{"formula": "In2GaTe3", "sg": "I4/mmm", "case": "(100) surface, 8.6 Å film", "xc": "SCAN+rVV10", "work function Φ [eV]": 4.76}
{"formula": "Ba2AuSe", "sg": "Pmmn", "case": "(001) surface, 9.4 Å film", "xc": "HSEsol", "electronic density of states near the Fermi level (within about 0.2 eV) [states/eV per atom]": 0.908}